First-principles data

Formula, Symmetry, System, Method, Approx. Mo share of PDOS(E_F) [%], Approx. Ta share of PDOS(E_F) [%]
Mo, Im-3m, "randomly placed Ta atoms on Mo sites, 6.0 per 100 lattice sites", r2SCAN on PBEsol geometries, 95, 5